DFT results

Calculations on LaRh2Si (Cmcm) with r2SCAN yield a L* of 77, a CIELAB a* of 0.00, a CIE b* of 1 and a C*ab of 1. Calculations on CaAg₆Ge₂ (P4/mmm) with r2SCAN yield a L* of 82, a CIELAB a* of -4, a CIE b* of 2 and a C*ab of 4. Calculations on Ca₆RhPt (Amm2) with r²SCAN+rVV10 yield a L* of 79, a CIELAB a* of 1, a CIE b* of 7 and a C*ab of 7. With r2SCAN, we obtain for Ca₄PtAg (P4/mmm) a L* of 90, a CIELAB a* of -6, a CIE b* of 6 and a C*ab of 8. Calculations on CaZrZn₂ (P4/mmm) with r2SCAN yield a L* of 78, a CIELAB a* of 0.00, a CIE b* of 3 and a C*ab of 3. Calculations on Lu₅Ir₂ (C2/c) with r2SCAN yield a L* of 73, a CIELAB a* of 1, a CIE b* of 1 and a C*ab of 2. With r2SCAN, we obtain for Sr₂Pd₄PtSb₃ (P4̄m2) a L* of 79, a CIELAB a* of -2, a CIE b* of 16 and a C*ab of 16. Calculations on Ir₆Zn₅Si (Immm) with r2SCAN yield a L* of 71, a CIELAB a* of -1, a CIE b* of -3 and a C*ab of 4. With r2SCAN, we obtain for Ba2Pt3CuZn4 (P-4m2) a L* of 78, a CIELAB a* of 4, a CIE b* of 4 and a C*ab of 5. With r²SCAN+rVV10, we obtain for CuNb₂S₄ (P3m1) a L* of 67, a CIELAB a* of 3, a CIE b* of -4 and a C*ab of 5. Calculations on Mg₂PtZn₆ (C2/m) with r2SCAN yield a L* of 86, a CIELAB a* of 0.00, a CIE b* of 1 and a C*ab of 1. With r2SCAN, we obtain for Y3Ni2PdIn3 (P-62m) a L* of 77, a CIELAB a* of -5, a CIE b* of 0.00 and a C*ab of 5. Calculations on Mg5Rh4Au (P4/mmm) with r2SCAN yield a L* of 83, a CIELAB a* of 0.00, a CIE b* of 2 and a C*ab of 2. Calculations on LaRu₄P₃ (P4/mmm) with r2SCAN yield a L* of 73, a CIELAB a* of -1, a CIE b* of -2 and a C*ab of 2. With r2SCAN, we obtain for RhCu₅Al₆ (Cmmm) a L* of 83, a CIELAB a* of -2, a CIE b* of 0.00 and a C*ab of 2. With r2SCAN, we obtain for Ni₃CuSi₆ (R3̄m) a L* of 75, a CIELAB a* of 0.00, a CIE b* of 2 and a C*ab of 2. Calculations on CaCuZnGa₂ (I4̄m2) with r2SCAN yield a L* of 80, a CIELAB a* of 0.00, a CIE b* of 10 and a C*ab of 10. With r2SCAN, we obtain for YZr2Pb (Cmcm) a L* of 77, a CIELAB a* of -4, a CIE b* of 5 and a C*ab of 6. Calculations on Pd₂GaBi (Pmmn) with r2SCAN yield a L* of 82, a CIELAB a* of 1, a CIE b* of 4 and a C*ab of 4. With r2SCAN, we obtain for Sc₂ZrPt₉ (P4/mmm) a L* of 81, a CIELAB a* of 1, a CIE b* of -3 and a C*ab of 4. Calculations on Sr₂IrPtN (P4/mmm) with r2SCAN yield a L* of 76, a CIELAB a* of 2, a CIE b* of -2 and a C*ab of 3. Calculations on La₂Pd₄AgSi₃ (P4̄m2) with r2SCAN yield a L* of 74, a CIELAB a* of 0.00, a CIE b* of 4 and a C*ab of 4. With r2SCAN, we obtain for Ag₂Au₂Sb (P4/mbm) a L* of 89, a CIELAB a* of -3, a CIE b* of 6 and a C*ab of 7. With r2SCAN, we obtain for Hf₂Pd₃Pt (P4mm) a L* of 68, a CIELAB a* of 3, a CIE b* of 1 and a C*ab of 3.